Formula, Space group, Theory, Result, expt.
NiZrP2, Pnma, DFT (r2SCAN), unscreened Drude plasma frequency ħω_p 3.01 eV; lowest principal unscreened plasma frequency 2.77 eV; ħω of the lowest plasmon 19.73 eV; solar absorptance at zero transmittance 48 %; visible light transmittance of a 10 nm film 28 %; hyperbolic bandwidth 0.00 eV, -
RbPbInTe3, Cmcm, r²SCAN+rVV10, E_f -0.7 eV per atom, -
Sc4TiGa5, P4/mmm, DFT (r2SCAN), logarithmic volume derivative of the magnetic moment 1.21; bulk modulus 86.2 GPa, -
SnAuSr2, P4/mmm, DFT (r2SCAN), real dielectric function ε_1(633 nm) -3.2; dielectric loss factor ε″ at 633 nm wavelength 13, -
ZrURb2O6, Fm-3m, DFT (r2SCAN), theoretical direct band gap 2.24 eV; theoretical band gap with SOC 1.94 eV, -
ZnY3, Immm, DFT (r2SCAN), maximum ρλ over the transport axes 26.0 ×10⁻¹⁶ Ω m², -
Ga2FeSe4, I-4, DFT (r2SCAN), C11 50.1 GPa; C12 38.6 GPa; C13 33.6 GPa; C33 60.0 GPa; C44 33.8 GPa; C66 28.8 GPa, -
In2AuTi, P4/mmm, DFT (r2SCAN), volume 19 Å³/atom, -
AgNi2La5, I4/mcm, DFT (r2SCAN), bulk modulus 42.9 GPa, -
Mg11Pd4Au9, Cmmm, DFT (r2SCAN), density of states at the Fermi level with spin-orbit coupling 0.31 per eV per atom, -
Ca4SbAs2, I-42d, r²SCAN+rVV10, real dielectric function ε_1(633 nm) 6.1; dielectric loss factor ε″ at 633 nm wavelength 0.37, -
RbNaZrBr6, P-31c, r²SCAN+rVV10, V_zz(Br) 14.4 ×10²¹ V/m²; η of the EFG at Br 0.10; magnitude of the Br quadrupole coupling constant 108 MHz; highest nuclear quadrupole resonance frequency of bromine 53.8 MHz, -
Sn4Au3AgSr2, P-4m2, DFT (r2SCAN), Ag 4d orbital occupancy per atom 9.8; occupied Ag 4d band center relative to the Fermi level -5.10 eV; Au 5d orbital occupancy per atom 9.7; occupied Au 5d band center relative to the Fermi level -4.99 eV; Sn 5s orbital occupancy per atom 1.6; occupied Sn 5s band center relative to the Fermi level -7.36 eV, -
SrSO4, I41/a, DFT (r2SCAN), Pugh's ratio B/G 2.66; longitudinal elastic wave velocity (v_l) 5.55 km s⁻¹; sound velocity v_T (shear mode) 2.78 km s⁻¹; average sound velocity 3.12 km s⁻¹; Debye temp. 397 K; glass limit of κ_lat 1.1 W/mK, "SrSO4 (celestite, Pnma): longitudinal speed of sound = 5.28 km/s (isotropic polycrystalline average), transverse speed of sound = 2.33 km/s"
C8H12I2Se, C2/c, r²SCAN+rVV10, E_f -0.1 eV per atom, -
HgRbAsCl6, P312, hybrid DFT (HSE06), theoretical direct band gap 4.03 eV; theoretical band gap with SOC 3.78 eV; theoretical direct band gap with SOC 4.03 eV, -
SrBa2As2, P21/c, r²SCAN+rVV10, shortest Sr–As distance 2.97 Å; shortest Ba–As distance 3.24 Å, -
Hf3Pd2AuAl3, P-62m, DFT (r2SCAN), E_f -0.7 eV per atom, -
AlAsO4, I41md, DFT (r2SCAN), formation energy relative to the convex hull 22 meV per atom; E_coh 5.12 eV per atom; calculated density 5.12 g cm⁻³, "AlAsO4 (alarsite, P3121): density = 3.32 g/cm³"
Ti3Hf2As2, C2/m, DFT (r2SCAN), Bader partial charge averaged over Hf sites 0.90 e; Bader partial charge averaged over Ti sites 0.72 e; Bader partial charge averaged over As sites -1.98 e, -
Hf2N, P42/mnm, hybrid DFT (HSE06), theoretical E_gap 0.0 eV, -
BeIrAcN, P4/nmm, DFT (r2SCAN), theoretical band gap with SOC 0.00 eV, -
ZrHSeBr, R3m, r²SCAN+rVV10, energy separation ΔE to the next valence band 0.81 eV, -
RuAg2NaBr8, P2/m, r²SCAN+rVV10, avg. Bader vol. (Na) 9.1 Å^3; avg. Bader vol. (Ag) 18.9 Å^3; avg. Bader vol. (Ru) 14.1 Å^3; avg. Bader vol. (Br) 32.5 Å^3, -